DFT results

HISS gives In-deficient site (V_In) with added H close to the a-HfO₂/a-In₃GaZn₂O₈ interface (3.2 Å from interface 1 on the amorphous In₃GaZn₂O₈ side) (remark: one site in one model; a metastable level in HSE06; the same calculation in HSE06 missed its lab check) a thermodynamic transition level ε(-1/-2) relative to the valence band maximum of amorphous In₃GaZn₂O₈ of 1.38 eV.
TASK gives O-deficient site (V_O) with added S close to the a-Al₂O₃/a-In₃GaZn₂O₈ interface (0.4 Å from interface 1 on the amorphous In₃GaZn₂O₈ side) (remark: one site in one model; a metastable level in HSE06; the glass itself may hold the carrier; the passivant doesn't stay bonded at the defect; includes a wider rearrangement of the stack; an unsure charge correction; the same calculation in HSE06 missed its lab check) a thermodynamic transition level ε(+4/+3) relative to the valence band maximum of amorphous In₃GaZn₂O₈ of 1.84 eV.